Simulation summary

HISS run on H2O/2OH defect from one additional water molecule in a-InGaZnO₄ (270 K/ps quench), at a site beside a void where it rests at charge 0 as two hydroxyls, with O bonded to Ga at 1.91 Å, In at 2.22 Å, Zn at 2.35 Å, and O bonded to Zn at 2.00 Å, Zn at 2.06 Å, In at 2.25 Å (remark: a learned potential made the glass; not checked against measurements, and a related check on crystals missed; one site in one model; includes a lasting rearrangement of the glass) finished: energy of two hydroxyls relative to the intact molecule = -1.37 eV
HSE06 (relaxed in HSE06) run on one added water molecule (whole or as two hydroxyls) in amorphous In-Zn oxide (In:Zn = 2:1), at a site beside a void where it rests at charge 0 as two hydroxyls, with O bonded to Zn at 2.00 Å, In at 2.17 Å, In at 2.56 Å, and O bonded to Zn at 1.93 Å, Zn at 1.98 Å, In at 2.55 Å (remark: a learned potential made the glass; not checked against measurements, and a related check on crystals missed; one site in one model) finished: energy of two hydroxyls relative to the intact molecule = -0.65 eV
DD-PBE0 run on single H2O inserted into amorphous In-Ga-Zn oxide (3:1:1 cation ratio) as an intact molecule or an OH pair, at a site beside a void where it rests at charge 0 as two hydroxyls, with O bonded to In at 2.15 Å, In at 2.19 Å, In at 2.23 Å, and O bonded to Ga at 2.14 Å, In at 2.25 Å, In at 2.32 Å (remark: a learned potential made the glass; not checked against measurements, and a related check on crystals missed; one site in one model) finished: energy of two hydroxyls relative to the intact molecule = -0.77 eV
DD-PBE0 run on single H2O inserted into amorphous In-Ga-Zn oxide (2:1:1 cation ratio) as an intact molecule or an OH pair, at a site beside a void where it rests at charge 0 as two hydroxyls, with O bonded to Zn at 1.97 Å, Zn at 2.04 Å, Ga at 2.08 Å, and O bonded to Zn at 2.01 Å, In at 2.23 Å, In at 2.35 Å (remark: a learned potential made the glass; not checked against measurements, and a related check on crystals missed; one site in one model; includes a lasting rearrangement of the glass) finished: energy of two hydroxyls relative to the intact molecule = -1.10 eV